DFT results

crystal  symmetry  case  theory  Mn–O interatomic distance (most energetically favourable geometry identified) [Å]
cubic copper  Fm-3m  interstitial O paired with Mn substituting for Cu, 108-atom host supercell  DFT-r2SCAN  1.90